Simulation summary

We ran r²SCAN on an O atom (bonded to 1 In, 1 Ga and 2 Zn; 2.57 Å from the defect) at interstitial H (charge -1; as H on metal; nearest metals Zn at 1.8 Å, Zn at 2.0 Å, Ga at 2.0 Å, Ga at 2.8 Å and Zn at 3.1 Å) in a-InGaZnO4 obtained at a quenching rate of 3 K ps⁻¹ (remark: not checked against measurements; a learned potential made the glass; usually not the lowest form at this charge; without the cell's charged background, about 0.2 eV higher per unit of positive charge; with the core hole its sign may differ) and found that its initial-state O 1s binding-energy shift (relative to its element's mean in the defect-free film) is -0.31 eV and its initial-state O 1s binding-energy shift (relative to the same atom without the defect) is -0.23 eV.